Calculated properties

freestanding HfO₂ membrane with (101) faces and 6 cation layers, derived from the tetragonal P42/nmc polymorph, indexed on a 3.6 × 3.6 × 5.2 Å cell, bare, doped with 1 Zr for Hf per 45 Å² cell, dopants in the outermost cation layer; LDA on r²SCAN+rVV10 geometries (remark: not checked against measurements; the doped film is only metastable); solution energy (taking up monoclinic ZrO2 and giving off monoclinic HfO2) -0.168 eV per Zr; change in E_vac(dopant side) − E_vac(far side) due to doping -0.03 eV